DFT results

1. MgCd2Zn3O6 (R3): vdW-DF3-opt1 volume per atom 13.1 Å³ per atom
2. Sc5GaN6 (scandium gallium nitride) (P2/m): r²SCAN volume per atom 11.1 Å³ per atom